Simulation summary

With harmonic transition-state theory on RPBE//rev-vdW-DF2, we obtain for the splitting of surface-bound CH3OH into surface-bound CH3O and H on the iridium (111) surface already carrying 1.9 ethylcyclopentadienyl ligands per square nanometer (slab cell with a surface area of 1.61 nm²) a base-10 logarithm of the per-site reverse rate constant in s⁻¹ at 300 °C and unit coverages of 6.0.
With BEEF-vdW on rev-vdW-DF2 geometries, we obtain for an ordered monolayer of C6H6O (R-OH → RO* + ½ H2, R = phenyl) on bare Ni(111) (3.85 molecules per nm², 2 per cell) (remark: this kind of calculation missed its lab check; such changes were mostly too negative; a ring has leant over, and binds through its carbons) a work function change upon coating of -1.24 eV.
With r2SCAN on HSE06 geometries, we obtain for the N_{O}-Zn_{In} associate in c-In2O3 (charge +1, spin 1/2, on the In site with 6 O at a mean 2.19 Å, about C1 symmetry, nucleus: N with 1 O at 1.37 Å and 2 In at 2.27 to 2.29 Å, part of the defect and with the most spin) (remark: in a test radical the isotropic part was over 25% off the all-electron value) a ¹⁴N Fermi contact hyperfine constant of 51.5 MHz and a ¹⁴N dipolar HFCC A_dip (A∥ = A_iso + 2A_dip) of 34.7 MHz.
With DD-PBE0 on HSE06 geometries, we obtain for O on N's site next to Y on Al's site in wurtzite AlN in P63mc (charge 0, spin 1/2, about C1 symmetry, nucleus: Al with 4 N at 1.86 to 1.90 Å, 3.09 Å from the atom with the most spin) (remark: this charge is never the stable one) a net spin within the atom's Voronoi cell of 0.014 electrons.